Calculated properties

compound	case	method	remark	result
gaseous (CH3)2CC(O)OH	-	ωB97M-V//ωB97X-D3(BJ)	not checked against measurements	EA_ad 1.32 eV
gaseous Ru(C6H6)(chd)	name: (benzene)(1,3-cyclohexadiene)ruthenium	ωB97M-V//ωB97X-D3(BJ)	not checked against measurements; more diffuse functions might bind the anion more; the ion is at best metastable	EA_ad -0.65 eV; vertical photodetachment energy of the anion 0.19 eV
gaseous GaMe3(OH2)	name: aquatrimethylgallium	r2SCAN-D4//ωB97X-D3(BJ)	not checked against measurements; the ion is at best metastable; a dipole-bound anion wouldn't show in this basis	adiabatic electron affinity (anion is a weakly bound complex of fragments) -0.03 eV
gaseous SeS	name: selenium monosulfide	B2GP-PLYP-D3(BJ)//ωB97X-D3(BJ)	-	EA_ad 1.74 eV
gaseous IrH2	name: iridium dihydride	r2SCAN-D4//ωB97X-D3(BJ)	not checked against measurements; a ground state's spin is unsure	EA_ad 0.91 eV; vertical photodetachment energy of the anion 0.90 eV
gaseous GaH2(NHtBu)	name: (tert-butylamido)dihydridogallium	PBE0-D3(BJ)//ωB97X-D3(BJ)	not checked against measurements; the ion is at best metastable	EA_ad -0.02 eV; vertical photodetachment energy of the anion 0.75 eV
gaseous Zn(OH)(dmap)	name: (1-dimethylamino-2-propoxo)(hydroxo)zinc	PBE0-D3(BJ)//ωB97X-D3(BJ)	not checked against measurements; the ion is at best metastable; a dipole-bound anion wouldn't show in this basis	EA_ad -0.15 eV
gaseous HfCl2(NCO)	name: dichloro(isocyanato)hafnium	ωB97M-V//ωB97X-D3(BJ)	not checked against measurements	EA_ad 1.37 eV
gaseous ZrCp(OH)3	name: (cyclopentadienyl)trihydroxozirconium	r2SCAN-D4//ωB97X-D3(BJ)	not checked against measurements; the ion is at best metastable	EA_ad -0.35 eV; vertical photodetachment energy of the anion 0.84 eV
gaseous SOF3	name: trifluorooxosulfur	B2GP-PLYP-D3(BJ)//ωB97X-D3(BJ)	-	EA_ad 4.33 eV
gaseous Ti(NMe2)(OH)2	name: (dimethylamido)dihydroxotitanium	ωB97M-V//ωB97X-D3(BJ)	not checked against measurements; a ground state's spin is unsure	EA_ad 0.05 eV; vertical photodetachment energy of the anion 0.60 eV
gaseous SbH2(SiMe3)	name: dihydrido(trimethylsilyl)antimony	r2SCAN-D4//ωB97X-D3(BJ)	not checked against measurements; the ion is at best metastable	EA_ad -0.33 eV; vertical photodetachment energy of the anion 1.01 eV
gaseous Al(SH)	name: (sulfanyl)aluminium	r2SCAN-D4//ωB97X-D3(BJ)	not checked against measurements; more diffuse functions might bind the anion more	EA_ad 0.50 eV; vertical photodetachment energy of the anion 0.55 eV
gaseous TaF4(NCMe)	name: (acetonitrile)tetrafluorotantalum	ωB97M-V//ωB97X-D3(BJ)	not checked against measurements	EA_ad 1.84 eV
gaseous Mo(CO)5(PMe3)	name: pentacarbonyl(trimethylphosphine)molybdenum	r2SCAN-D4//ωB97X-D3(BJ)	not checked against measurements; more diffuse functions might bind the anion more; the ion is at best metastable; a dipole-bound anion wouldn't show in this basis	EA_ad 0.45 eV
gaseous CH2CHO	name: vinoxy radical	ωB97M-V//ωB97X-D3(BJ)	-	EA_ad 1.78 eV